Task: estimate the DFT (r2SCAN) result for Rh₃BiH in Pm3̄m.
Answer: atomic volume 13.2 A^3/atom

Q: What does r2SCAN+rVV10 give for MgC₂O₄ in P2₁/c?
A: The atomic volume is 9.8 A^3/atom.

Q: What does r2SCAN, harmonic give for RbNaMg₂F₆ in R3 (element: Na)?
A: The lowest Γ-point optical phonon frequency (r2SCAN, negative if imaginary) is 60 1/cm, the highest q = 0 phonon frequency from the analytic part of the r2SCAN dynamical matrix is 496 1/cm, the minimum r2SCAN phonon frequency at cell-doubling zone-boundary points (negative if imaginary) is 61 1/cm, the r2SCAN imaginary soft-mode frequency (most negative value, 0 if none) is 0 1/cm, the highest phonon frequency calculated with r2SCAN is 556 1/cm and the mean vibrational frequency from the r²SCAN functional is 256 1/cm.

Q: What does r2SCAN, with polar phonons by Feynman's polaron give for SnGeO₃ in R3̄?
A: The phonon-renormalised electron mass (Fröhlich polaron) is 1.425 mₑ and the hole large-polaron effective mass is 0.757 mₑ.

Q: What does DFT (r2SCAN) give for InGeHSe4 in P2 (element: Se)?
A: The avg. screening shift (Se 3d5/2) is 0.54 eV.

Q: What does r2SCAN+rVV10 give for ZnThN₂ in R3̄m?
A: The lowest optical phonon frequency is 105 1/cm, the max. Gamma-point phonon frequency (incl. LO/TO splitting) is 818 1/cm and the total hyperbolic bandwidth is 349 1/cm.

Q: What does r2SCAN+rVV10 give for TlPd2Se3 in R-3m?
A: The heat of formation is -0.43 eV per atom.

Q: What does DFT (PBEsol) give for AgO in P4₂/mmc?
A: The lowest principal resistivity ρ_min at 300 K (phonon scattering only) is 56.16 micro-ohm cm, the ratio of the resistivity along the least conductive direction to that along the most conductive is 1.69 and the ρ(300 K) for 8 nm × 8 nm wire is 64.9 micro-ohm cm.

Task: estimate the DFT (r2SCAN) result for Ba₂Sn(BO₃)₂ in C2/m.
Answer: maximum eigenvalue of the hole effective-mass tensor 39.24 mₑ, splitting between the top two valence bands at the VBM 1.97 eV, minimum interband spacing to the next-higher band over near-edge electron states 0.81 eV and closest approach in energy of the top valence band to the next lower band around the VBM 1.80 eV

Q: What does rev-vdW-DF2 give for SnCl₂F₂ in Cmce?
A: The atomic volume is 23.0 A^3/atom.

Task: estimate the DFT (r2SCAN) result for RbTcO₃ in Pm3̄m.
Answer: atomic volume 12.2 A^3/atom

Q: What does PBEsol, for the best-conducting or the mean polarisation give for CaCuSbAs in P4/nmm (wavelength: 633, thickness: 10)?
A: The lowest plasmon energy ħω_p (highest-conductivity or averaged polarization) is 15.14 eV.

Q: What does DFT (r2SCAN) give for Cr₂Ir₂C in R3̄m?
A: The heat of formation is -0.08 eV per atom.

Task: estimate the hybrid DFT (HSE06) result for K2HgSnTe4 in I-42m.
Answer: computed minimum direct band gap 1.37 eV

Task: estimate the hybrid DFT (HSE06) result for CsInTe2 in I4/mcm.
Answer: computed minimum direct band gap 2.42 eV

Task: estimate the hybrid DFT (HSE06) result for NbPO₅ in P2/m.
Answer: computed minimum direct band gap 3.24 eV